Calculated properties

According to r2SCAN+rVV10, ZrO2:Ge (6.25 cat%) in the monoclinic P21/c phase (ε_xx = ε_yy = +1% referred to the polar phase's (001) plane, this phase's own lowest-energy orientation, one SQS realization, Zr30Ge2O64) has a CN_eff(Ge) of 5.6, a mean Ge bond length of 1.918 Å, a CN_eff(Zr) of 6.5, a mean Zr bond length of 2.128 Å, a CN_eff(O) of 3.3 and a mean O bond length of 2.112 Å.